{"compound": "Pb2SeTe", "system": "sheet", "method": "r2SCAN+rVV10", "calculated smallest direct gap [eV]": 1.210}
{"compound": "Ba2YNbO6", "space_group": "Fm-3m", "system": "-1.5% uniaxial strain along [111]", "method": "MACE-MPA-0 (machine-learned potential)", "energy relative to the unstrained cell [meV/atom]": 1.771, "uniaxial stress, positive in tension [GPa]": -2.441}
{"compound": "AuInS2", "space_group": "P3m1", "method": "PBE", "formation energy [eV per atom]": -0.3}
{"compound": "BaSrHfSnO6", "space_group": "P4/nmm", "method": "SevenNet-0 (machine-learned potential)", "formation energy [eV per atom]": -2.8}